When Ga2Zn2Ca2Sr (space group R-3m, No. 166) is calculated with r²SCAN, the density of electronic states g(E) within roughly 0.2 eV on either side of the Fermi level is 0.347 states/eV per atom.
When the K2BF6(010) surface (space group Cm, No. 8) (7.8 Å film) is calculated with HSE, the density of electronic states g(E) within roughly 0.2 eV on either side of the Fermi level is 0.587 states/eV per atom.
We ran GGA-PBEsol on the Cu3Au-type Pd3Mn(111) surface (11.1 Å film) (remark: doubtful) and found that its density of electronic states g(E) within roughly 0.2 eV on either side of the Fermi level is 0.988 states/eV per atom.
We ran GAM on a film, in (101) orientation, of Co2Sr3O4Cl2 (about 8 Å thick, with Mn for the outermost Co) and found that its density of electronic states g(E) within roughly 0.2 eV on either side of the Fermi level is 0.362 states/eV per atom, its spin polarisation near the Fermi level is -80.81 % and its maximum atom-resolved spin moment is 4.310 μ_B.